Calculated properties

GaN, Ge-Li pair (GeGa–LiGa), charge 0, spin 1/2, about Cs symmetry, nucleus: Ga with 4 N at 1.93 to 1.96 Å, 1.94 Å from the atom with the most spin, mean of 2 alike
functional: r2SCAN on HSE06 geometries
remark: the isotropic part lacks core polarization; in a test radical the isotropic part was over 25% off the all-electron value
isotropic hf interaction constant a of ⁶⁹Ga: -92.8 MHz
Ga-69 dipolar hyperfine constant A_dip (A∥ = A_iso + 2A_dip): 1.06 MHz